Simulation summary

[DD-RSH-CAM] alpha-trisilicon tetranitride, Ba_Si, Wyckoff 6c, CN = 4 (N), d_avg = 1.74 Å (remark: this charge state isn't settled): nearest-neighbour distance dNN of Ba (neighbour: N), charge -2 = 2.48 Å, Ba displacement from the ideal lattice site, charge state -2 = 2.31 Å